formula; space group; system; theory; remark; result
PbS (lead monosulfide); Cmcm, orthorhombic; lead interstitial; the study of a defect in HSE06 (with r2SCAN+rVV10's lattice and size correction); -; "donor ionisation energy E_C − E_D calculated with HSE06 0.35 eV; ionisation energy of the defect's deepest level with respect to the nearer band edge (HSE06) 0.38 eV"
Mg3TeSe2; Cc; Sc on Mg's site; the study of a defect in HSE06 (with r2SCAN+rVV10's lattice and size correction); -; "donor ionisation energy E_C − E_D calculated with HSE06 0.64 eV; ionisation energy of the defect's deepest level with respect to the nearer band edge (HSE06) 0.64 eV"
SrAl2S4 (strontium thioaluminate); Fddd, orthorhombic; substitutional lutetium on the strontium site; the study of a defect in HSE06 (with r2SCAN's lattice and size correction); -; "donor ionisation energy E_C − E_D calculated with HSE06 0.90 eV; E_A − E_VBM of the defect (HSE06) 3.91 eV; ionisation energy of the defect's deepest level with respect to the nearer band edge (HSE06) 0.90 eV"
WO3 (tungstia); Pnma, orthorhombic; substitutional molybdenum on the tungsten site; the study of a defect in HSE06 (with r2SCAN's lattice and size correction); -; "donor ionisation energy E_C − E_D calculated with HSE06 2.24 eV; ionisation energy of the defect's deepest level with respect to the nearer band edge (HSE06) 0.87 eV"
ordered Sr0.5Ca0.5UO4; R-3m, rhombohedral; substitutional iridium on the calcium site; the study of a defect in HSE06 (with r2SCAN's lattice and size correction); -; "donor ionisation energy E_C − E_D calculated with HSE06 1.56 eV; E_A − E_VBM of the defect (HSE06) 2.83 eV; ionisation energy of the defect's deepest level with respect to the nearer band edge (HSE06) 1.82 eV"
beta-plumbous oxide; Pbcm, orthorhombic; substitutional lithium on the lead site; the study of a defect in HSE06 (with r2SCAN+rVV10's lattice and size correction); -; "donor ionisation energy E_C − E_D calculated with HSE06 2.42 eV; E_A − E_VBM of the defect (HSE06) 0.57 eV; ionisation energy of the defect's deepest level with respect to the nearer band edge (HSE06) 0.57 eV"
TTCP (TetCP); -; substitutional manganese on the phosphorus site; the study of a defect in HSE06 (in r2SCAN's lattice); -; "donor ionisation energy E_C − E_D calculated with HSE06 5.68 eV; E_A − E_VBM of the defect (HSE06) 2.64 eV; ionisation energy of the defect's deepest level with respect to the nearer band edge (HSE06) 2.64 eV"
ZrSnO3; R-3, rhombohedral; substitutional vanadium on the tin site; the study of a defect in HSE06 (with r2SCAN+rVV10's lattice and size correction); -; "donor ionisation energy E_C − E_D calculated with HSE06 1.60 eV; E_A − E_VBM of the defect (HSE06) 2.72 eV; ionisation energy of the defect's deepest level with respect to the nearer band edge (HSE06) 1.38 eV"
Ga27As26N; P1, triclinic; substitutional germanium on the gallium site; a hydrogen-like model (on r2SCAN's band mass); a hydrogen-like estimate; "donor ionisation energy E_C − E_D calculated with HSE06 0.01 eV; ionisation energy of the defect's deepest level with respect to the nearer band edge (HSE06) 0.01 eV"
Ca2MoO5; C2, monoclinic; interstitial sodium; the study of a defect in HSE06 (with r2SCAN's lattice and size correction); -; "donor ionisation energy E_C − E_D calculated with HSE06 0.80 eV; ionisation energy of the defect's deepest level with respect to the nearer band edge (HSE06) 0.80 eV"
orthorhombic antiperovskite Ca3GeO; Pnma, orthorhombic; substitutional arsenic on the germanium site; a hydrogen-like model (on r2SCAN's band mass); a hydrogen-like estimate; "donor ionisation energy E_C − E_D calculated with HSE06 0.00 eV; ionisation energy of the defect's deepest level with respect to the nearer band edge (HSE06) 0.00 eV"
ZrSe2 (zirconium(IV) selenide); P-3m1, trigonal; substitutional bromine on the selenium site; a hydrogen-like model (on r2SCAN+rVV10's band mass); a hydrogen-like estimate; "donor ionisation energy E_C − E_D calculated with HSE06 0.01 eV; ionisation energy of the defect's deepest level with respect to the nearer band edge (HSE06) 0.01 eV"
ordered ZnSn0.5Si0.5As2; I-4, tetragonal; substitutional niobium on the tin site; the study of a defect in HSE06 (with r2SCAN's lattice and size correction); -; "donor ionisation energy E_C − E_D calculated with HSE06 1.24 eV; E_A − E_VBM of the defect (HSE06) 1.02 eV; ionisation energy of the defect's deepest level with respect to the nearer band edge (HSE06) 0.41 eV"
Tl2HfO3; P21/m; interstitial O; the study of a defect in HSE06 (with r2SCAN+rVV10's lattice and size correction); -; "donor ionisation energy E_C − E_D calculated with HSE06 1.50 eV; E_A − E_VBM of the defect (HSE06) 1.34 eV; ionisation energy of the defect's deepest level with respect to the nearer band edge (HSE06) 0.69 eV"
marcasite-type osmium ditelluride; -; interstitial hydrogen; the study of a defect in HSE06 (with r2SCAN's lattice and size correction); -; "donor ionisation energy E_C − E_D calculated with HSE06 0.08 eV; E_A − E_VBM of the defect (HSE06) 1.13 eV; ionisation energy of the defect's deepest level with respect to the nearer band edge (HSE06) 0.08 eV; HSE06 defect formation energy of interstitial hydrogen in the +1 charge state (Fermi level at the VBM, H2 gas reservoir) 0.87 eV"
Ca3Si2O7 (tricalcium disilicate); P21/c, monoclinic; substitutional sodium on the calcium site; the study of a defect in HSE06 (with r2SCAN's lattice and size correction); -; "donor ionisation energy E_C − E_D calculated with HSE06 5.53 eV; E_A − E_VBM of the defect (HSE06) 0.65 eV; ionisation energy of the defect's deepest level with respect to the nearer band edge (HSE06) 0.65 eV"